Simulation summary

Q: What does DFT (r2SCAN) give for olivine iron thiogermanate (at 600 K)?
A: The cubic forces at classical thermal displacements percent of harmonic is 27, the four phonon percent of heat carrying phonons scattering is 14 and the tunnelling percent of conductivity is 27.

Q: What does DFT (r2SCAN) give for KAu(IO3)4 (space group P1) (at 300 K)?
A: The cubic forces at classical thermal displacements percent of harmonic is 16, the four phonon percent of heat carrying phonons scattering is 18 and the tunnelling percent of conductivity is 29.

Q: What does DFT (r2SCAN) give for Ag3Sn2Ge3P6 (space group I-43m) (at 300 K)?
A: The cubic forces at classical thermal displacements percent of harmonic is 17, the four phonon percent of heat carrying phonons scattering is 14 and the tunnelling percent of conductivity is 21.

Task: estimate the r2SCAN+rVV10 result for HfSnS4 (space group P2/m) (at 600 K).
Answer: cubic forces at classical thermal displacements percent of harmonic 25, four phonon percent of heat carrying phonons scattering 20 and tunnelling percent of conductivity 9

Task: estimate the r2SCAN+rVV10 result for AgAl3As2Te2 (space group P-4m2) (at 300 K).
Answer: cubic forces at classical thermal displacements percent of harmonic 18, four phonon percent of heat carrying phonons scattering 21 and tunnelling percent of conductivity 3

Q: What does DFT (r2SCAN) give for BeSiAsP (space group Cc) (at 600 K)?
A: The cubic forces at classical thermal displacements percent of harmonic is 20, the four phonon percent of heat carrying phonons scattering is 11 and the tunnelling percent of conductivity is 0.00.

Task: estimate the DFT (r2SCAN) result for Ba3HfF10 (space group Cmcm) (at 300 K).
Answer: cubic forces at classical thermal displacements percent of harmonic 18, four phonon percent of heat carrying phonons scattering 21 and tunnelling percent of conductivity 46

Q: What does r2SCAN+rVV10 give for alpha-titanium nitride bromide (at 300 K)?
A: The cubic forces at classical thermal displacements percent of harmonic is 14, the four phonon percent of heat carrying phonons scattering is 10 and the tunnelling percent of conductivity is 2.

Q: What does r2SCAN+U give for AlCrSnO6 (space group P42nm) (at 300 K)?
A: The cubic forces at classical thermal displacements percent of harmonic is 15, the four phonon percent of heat carrying phonons scattering is 3 and the tunnelling percent of conductivity is 5.

Q: What does DFT (r2SCAN) give for BaCa2Ti2H14 (space group I4/mmm) (at 300 K)?
A: The cubic forces at classical thermal displacements percent of harmonic is 16, the four phonon percent of heat carrying phonons scattering is 5 and the tunnelling percent of conductivity is 3.

Task: estimate the r2SCAN+rVV10 result for Cs2AgNbSe4 (space group Fddd) (at 300 K).
Answer: cubic forces at classical thermal displacements percent of harmonic 22, four phonon percent of heat carrying phonons scattering 19 and tunnelling percent of conductivity 19

Q: What does r2SCAN+U give for LiCaNiF6 (space group P-31c) (at 300 K)?
A: The cubic forces at classical thermal displacements percent of harmonic is 21, the four phonon percent of heat carrying phonons scattering is 8 and the tunnelling percent of conductivity is 19.